DFT results

compound	case	functional	result
one palladium atom on free-standing monolayer 1H-WSe2 with one tungsten vacancy	as adsorbed, bottom-side approach	r2SCAN+rVV10	Bader charge of Pd 0.14 e; Hirshfeld moment of Pd 0.00 μB; net spin moment 0 μB; shortest Pd-Se distance 2.43 Å; shortest Pd-W distance 2.88 Å
Pd adatom on free-standing graphene with a hexavacancy (one six-membered ring missing) whose 6 rim atoms are replaced by O	relaxed adsorption geometry	r2SCAN+rVV10	Bader charge of Pd 0.14 e; Hirshfeld moment of Pd 0.00 μB; net spin moment 0 μB; shortest Pd-C distance 2.09 Å